DFT results

We ran PBE on In₅GaN₆ in Pmm2, No. 25 (+3% biaxial strain in the (001) plane) and found that its strain energy is 11.28 meV/atom and its mean biaxial stress (tension positive) is 3.838 GPa. We ran PBEsol on Na2SrV4O12 in P4/nbm (+1.5% uniaxial strain along [110]) and found that its strain energy is 0.545 meV/atom and its tension-positive uniaxial stress is 0.859 GPa.